Calculated properties

- (11-20) WMo6 surface [R-3, No. 148], 11.7 Å film: PBE (remark: doubtful: it includes the strain energy of another functional's geometry) surface energy 3.14 J/m2
- (11-20) In5P2As3 surface [R3m, No. 160], 8.6 Å film: PBE surface energy 0.47 J/m2
- (100) InGa2PSb2 surface [I-4m2, No. 119], 8.5 Å film: PBEsol+D3(BJ) (remark: doubtful: it includes the strain energy of another functional's geometry) surface energy 0.76 J/m2
- (010) PtNiSi2 surface [Pmc21, No. 26], 5.7 Å film: LDA surface energy 2.42 J/m2
- InGaPSb [R3m], (11-20) surface, 8.6 Å film: PBE surface energy 0.23 J/m2
- TiMoC [P3m1], (11-20) surface, 4.5 Å film: LDA (remark: doubtful: it includes the strain energy of another functional's geometry) surface energy 3.42 J/m2
- greenockite (CdS), (10-10) facet, 10.7 Å film: r2SCAN+rVV10 surface energy 0.53 J/m2
- (001) AuSn2 surface [I4/mmm, No. 139], 19.4 Å film: rev-vdW-DF2 surface energy 0.36 J/m2